Computed values

| Compound | Space group | Case | Functional | Remark | Activation energy for W-vacancy-mediated diffusion at equilibrium under W-rich conditions, referenced to the most stable site [eV] | Equilibrium activation energy for diffusion by the Si vacancy mechanism, relative to its most stable site (W-rich limit) [eV] | Equilibrium activation energy for diffusion by the W vacancy mechanism, relative to its most stable site (Si-rich limit) [eV] | Activation energy for Si-vacancy-mediated diffusion at equilibrium under Si-rich conditions, referenced to the most stable site [eV] |
|---|---|---|---|---|---|---|---|---|
| tetragonal tungsten silicide (WSi2) | I4/mmm | solute Ir atoms, chemical potentials bounded by the elemental phases or spontaneous vacancy formation, competing compounds not considered | PBEsol on r2SCAN geometries | the same calculation in r2SCAN missed its lab check; may not be converged with the cell's size; this route is in doubt | 9.48 | 2.84 | 8.14 | 5.52 |